With r²SCAN, we obtain for InGaZnO4 (space group R3m) with 4% Si substitution on the Ga sublattice (4.9×10²⁰ cm⁻³) (Ga and Zn on separate crystal planes, periodically arranged neutral dopants, cell fixed to the undoped r2SCAN one, spin-orbit interaction omitted) (remark: the same calculation in HSE06 missed its lab check) an EF − E_VBM of 2.527 eV, an upward shift of the absorption onset energy of 0.785 eV, an electron Drude effective mass of 0.354 mₑ and a bare plasma frequency ωp of 1.38 eV.
With TASK on r²SCAN geometries, we obtain for GaN (space group P6_3mc) doped with 6.1×10²⁰ cm⁻³ of Zr replacing 1.39% of the Ga atoms (periodic charge-neutral doping, pristine r2SCAN lattice constants, SOC not included) (remark: the same calculation in HSE06 missed its lab check) an EF − E_VBM of 3.939 eV, an upward shift of the absorption onset energy of 1.083 eV, an electron Drude effective mass of 0.370 mₑ and a bare plasma frequency ωp of 1.51 eV.
With TASK on r²SCAN geometries, we obtain for cubic In2O3 (space group Ia-3) in which Zr replaces 1.56% of the In atoms (4.8×10²⁰ cm⁻³) (charge-neutral periodic doping, site bonded to 6 oxygen atoms, cell fixed to the undoped r2SCAN lattice, dopant site symmetry 2, no spin-orbit interaction) (remark: the same calculation in HSE06 missed its lab check; another form is close in energy, and other methods may prefer it) an EF − E_VBM of 3.440 eV, an upward shift of the absorption onset energy of 0.783 eV, an electron Drude effective mass of 0.351 mₑ and a bare plasma frequency ωp of 1.37 eV.
With LAK on r²SCAN geometries, we obtain for Pmc21 MgZnO2 doped with 2.6×10^21 cm^-3 F on O sites (6.25% substitution) (ordered alloy, periodic array of neutral dopants, site beside 2 Mg and 2 Zn, at the undoped r2SCAN lattice, site symmetry m, no spin-orbit coupling) (remark: the same calculation in HSE06 missed its lab check; another form is close in energy, and other methods may prefer it) an EF − E_VBM of 4.253 eV, an upward shift of the absorption onset energy of 1.425 eV, an electron Drude effective mass of 0.604 mₑ and a bare plasma frequency ωp of 2.46 eV.
With LAK on r²SCAN geometries, we obtain for S-doped InN (P63mc, 6.25% of N sites substituted, 2.0×10²¹ cm⁻³) (periodic charge-neutral doping, pristine r2SCAN lattice constants, SOC not included) (remark: the same calculation in HSE06 missed its lab check) an EF − E_VBM of 2.355 eV, an upward shift of the absorption onset energy of 2.267 eV, an electron Drude effective mass of 0.559 mₑ and a bare plasma frequency ωp of 2.22 eV.
With HSE06 on r²SCAN geometries, we obtain for BP (F-43m) at a substitutional Si doping level of 6.7×10²⁰ cm⁻³ (B-site dopant fraction x = 1.56%) (periodic charge-neutral doping, pristine r2SCAN lattice constants, SOC not included) (remark: this method missed its lab check) an EF − E_VBM of 2.094 eV, an electron Drude effective mass of 0.374 mₑ and a bare plasma frequency ωp of 1.57 eV.
With TASK on r²SCAN geometries, we obtain for Pmc21 MgZnO2 doped with 2.6×10^21 cm^-3 Nb on Mg sites (12.5% substitution) (non-SOC calculation, ordered alloy host at its undoped r2SCAN lattice constants, periodic neutral impurity array) (remark: the same calculation in HSE06 missed its lab check) an EF − E_VBM of 5.126 eV, an upward shift of the absorption onset energy of 1.361 eV, an electron Drude effective mass of 0.613 mₑ and a bare plasma frequency ωp of 2.44 eV.
Calculations on ZnTe (F-43m) with I on 1.56% of the Te sites (2.8×10²⁰ cm⁻³) (periodic array of neutral dopants, at the undoped r2SCAN+rVV10 lattice, no spin-orbit coupling) with r²SCAN (remark: the same calculation in HSE06 missed its lab check; the sampled k-points may miss some valleys) yield an EF − E_VBM of 2.337 eV, an upward shift of the absorption onset energy of 0.525 eV, an electron Drude effective mass of 0.237 mₑ and a bare plasma frequency ωp of 1.27 eV.